Calculated properties

compound, symmetry, theory, magnetic moment [μB per atom]
rubidium barium cadmium fluoride Rb2BaCdF6, P21, DFT (r2SCAN), 0.0
rhodium gallium silicide Rh2GaSi, P21/m, DFT (r2SCAN), 0.0
thallium scandium sulfide TlScS2, R-3m, r2SCAN+rVV10, 0.0
Na3Zn2SbO6, C2/m, DFT (r2SCAN), 0.0
HP-Bi2O3, -, DFT (r2SCAN), 0.0
calcium copper cadmium phosphide Ca2CuCd2P3, P63/mmc, r2SCAN+rVV10, 0.0
bismuth oxide BiO2, C2/c, r2SCAN+rVV10, 0.0
Sc-Co-Cu compound Sc2Co3Cu, R-3m, DFT (r2SCAN), 0.6
defect chalcopyrite CdAl2S4, -, DFT (r2SCAN), 0.0
CsCl-type TlI, Pm-3m, r2SCAN+rVV10, 0.0
KNa2Sc2O4F, R-3m, BEEF-vdW, 0.0
Sr2SiSe4, Pnma, r2SCAN+rVV10, 0.0